Simulation summary

When Cr on Si's site in 4H-SiC [P63mc] (on the quasi-cubic site of Si, net spin 2 μB at charge 0 and 3 μB at charge -1) is calculated with DD-r²SCAN (remark: such values missed their lab check), the vertical emission energy if radiative (electron capture at charge 0) is 0.59 eV, the vertical photoionization energy (electron release from charge -1) is 1.41 eV, the vertical emission energy if radiative (hole capture at charge -1) is 2.09 eV and the vertical photoionization energy (hole release from charge 0) is 2.91 eV.

When a Va_Ga-Sc_Ga pair in gallium(III) nitride (GaN) (N↑ − N↓ equivalent to 2 μB at q = +1 and 3 μB at q = 0) is calculated with HISS (remark: may be a broken-symmetry spin state; the spin is unsure; the pair isn't bound at some charges; such values missed their lab check), the vertical emission energy if radiative (electron capture at charge +1) is 2.35 eV, the vertical photoionization energy (electron release from charge 0) is 3.63 eV, the vertical emission energy if radiative (hole capture at charge 0) is 0.43 eV and the vertical photoionization energy (hole release from charge +1) is 1.71 eV.

We ran r2SCAN on the As_N defect in beta-trisilicon tetranitride (3-fold Si-coordinated N site, mean distance 1.73 Å, total magnetic moment 0 μB for q = +2 and 1 μB for q = +1) (remark: one charge is never the lowest (negative U); such energies were too low in their lab check) and found that its vertical emission energy if radiative (electron capture at charge +2) is 2.24 eV and its vertical photoionization energy (hole release from charge +2) is 2.75 eV.

When Se on O's site in monoclinic HfO2 [P21/c] (on the O site with 3 Hf neighbours at a mean 2.08 Å, net spin 1 μB at charge +1 and 0 μB at charge 0) is calculated with r2SCAN (remark: it has rearranged away from the named sites; one charge is never the lowest (negative U); the host also self-traps holes; such energies were too low in their lab check), the vertical emission energy if radiative (hole capture at charge 0) is 0.41 eV and the vertical photoionization energy (hole release from charge +1) is 2.40 eV.

We ran HISS on the Fe_i defect in elemental silicon (Si) (N↑ − N↓ equivalent to 3 μB at q = +1 and 2 μB at q = 0) (remark: this level is far from its measurements; such values missed their lab check) and found that its vertical emission energy if radiative (electron capture at charge +1) is 0.15 eV, its vertical photoionization energy (electron release from charge 0) is 0.39 eV, its vertical emission energy if radiative (hole capture at charge 0) is 1.03 eV and its vertical photoionization energy (hole release from charge +1) is 1.27 eV.

When the Fe_C defect in cubic diamond (carbon) (N↑ − N↓ equivalent to 0 μB at q = 0 and 1 μB at q = -1) is calculated with DD-r²SCAN (remark: such values missed their lab check), the vertical emission energy if radiative (electron capture at charge 0) is 1.25 eV, the vertical photoionization energy (electron release from charge -1) is 1.74 eV, the vertical emission energy if radiative (hole capture at charge -1) is 3.84 eV and the vertical photoionization energy (hole release from charge 0) is 4.34 eV.

We ran r2SCAN on the Ir_i defect in alpha-quartz silicon dioxide [P3_221, No. 154] (net spin moment: 1 μB for charge +2, 2 μB for charge +1, metastable defect configuration for charge +1) (remark: a lower electronic state was found; such energies were too low in their lab check) and found that its vertical emission energy if radiative (electron capture at charge +2) is 3.01 eV, its vertical photoionization energy (electron release from charge +1) is 6.32 eV, its vertical emission energy if radiative (hole capture at charge +1) is 0.28 eV and its vertical photoionization energy (hole release from charge +2) is 3.60 eV.

When the Pd_Al defect in alpha-aluminium oxide (N↑ − N↓ equivalent to 1 μB at q = 0 and 2 μB at q = -1) is calculated with HISS (remark: such values missed their lab check), the vertical emission energy if radiative (electron capture at charge 0) is 3.85 eV, the vertical photoionization energy (electron release from charge -1) is 6.98 eV, the vertical emission energy if radiative (hole capture at charge -1) is 2.47 eV and the vertical photoionization energy (hole release from charge 0) is 5.60 eV.

When a vacancy of O next to a vacancy of O in β-Ga2O3 [C2/m] (on the O site with 3 Ga neighbours at a mean 1.91 Å and the O site with 4 Ga neighbours at a mean 2.01 Å, net spin 1 μB at charge +3 and 0 μB at charge +2, in a metastable form at charge +2) is calculated with HISS (remark: one charge is never the lowest (negative U); the pair isn't bound at some charges; such values missed their lab check), the vertical emission energy if radiative (electron capture at charge +3) is 1.40 eV and the vertical photoionization energy (electron release from charge +2) is 4.45 eV.

When the Va_N defect in aluminium nitride (AlN) (N↑ − N↓ equivalent to 0 μB at q = +3 and 1 μB at q = +2) is calculated with HSE06 (remark: such energies were too low in their lab check), the vertical emission energy if radiative (electron capture at charge +3) is 3.52 eV and the vertical photoionization energy (hole release from charge +3) is 2.07 eV.

We ran HISS on the Mg_Hf defect in ordered Hf0.5Zr0.5O2 [Pc, No. 7] (net spin moment: 1 μB for charge +1, 0 μB for charge 0, metastable defect configuration for charge 0) (remark: the same atoms are lower as another defect; such values missed their lab check) and found that its vertical emission energy if radiative (electron capture at charge +1) is 3.47 eV.